Simulation summary

formula & symmetry & functional & E$_f$ [eV/atom] \\
\hline
Pr4Y11S22 & C2/m & DFT-r2SCAN & -2.42 \\
Rb$_2$TiCl$_4$F$_2$ & C2/m & r2SCAN+rVV10 & -2.64 \\
Y$_3$NiAg$_2$In$_3$ & P$\bar{6}$2m & DFT-r2SCAN & -0.53 \\
YAg$_3$S$_3$ & R$\bar{3}$ & DFT-r2SCAN & -0.92 \\
AgSnBi & R-3m & r2SCAN+rVV10 & 0.09 \\
Rh$_2$Se$_3$ & R$\bar{3}$c & DFT-r2SCAN & -0.51 \\
Li$_2$AgNiCl$_6$ & P1 & r2SCAN+U & -1.25 \\
LaYB12 & Fm-3m & DFT-r2SCAN & -0.54 \\
K$_2$BePo$_2$ & Ibam & r2SCAN+rVV10 & -0.75 \\
Ba$_2$PdOsO$_6$ & C2/m & DFT-r2SCAN & -1.88 \\
Y$_2$PdGa$_{12}$ & P4/nbm & DFT-r2SCAN & -0.42 \\
Sc2Pd9Te & P4/mmm & DFT-r2SCAN & -0.64 \\
Rb$_2$HgIn$_2$I$_6$ & P$\bar{1}$ & r2SCAN+rVV10 & -0.97 \\
Gd$_2$PtAl$_4$Ge$_2$ & I4/mmm & DFT-r2SCAN & -0.82 \\
FrH & Pm-3m & r2SCAN+rVV10 & -0.22 \\
LaScSb & P4/nmm & r2SCAN+rVV10 & -1.03 \\
(N$_2$H$_5$)(H$_2$PO$_4$) & P2$_1$2$_1$2$_1$ & r2SCAN+rVV10 & -1.05 \\
Sc$_4$Cu$_2$Ga$_5$ & P2/m & DFT-r2SCAN & -0.50 \\
Tl$_2$CaF$_4$ & I4/mmm & DFT-r2SCAN & -2.83 \\
EuMgPb & Pnma & DFT-r2SCAN & -0.59 \\
LaPaS$_3$ & Pnma & DFT-r2SCAN & -2.20 \\
C9H4FeN2O4 & P21/c & r2SCAN+rVV10 & -0.43 \\
CoNb$_2$S$_4$ & Pnnm & DFT-r2SCAN & -1.15 \\
TlIn2VCl6 & P21/c & r2SCAN+U+rVV10 & -1.21 \\
RhPdGaAl & P4mm & DFT-r2SCAN & -0.82 \\
BaAu$_3$Al$_4$ & P4/mmm & DFT-r2SCAN & -0.59 \\
YNiPuO6 & P-31c & r2SCAN+U & -2.51 \\
NbNiIrGa & I$\bar{4}$m2 & DFT-r2SCAN & -0.49 \\
Y$_2$AuZn$_2$ & C2/m & DFT-r2SCAN & -0.57 \\
Y$_2$ZnAs & Amm2 & DFT-r2SCAN & -0.98 \\
Ag$_3$ScSb$_3$Se$_8$ & R$\bar{3}$m & DFT-r2SCAN & -0.50 \\
SrCa3Mn3TiO12 & Amm2 & r2SCAN+U & -2.73 \\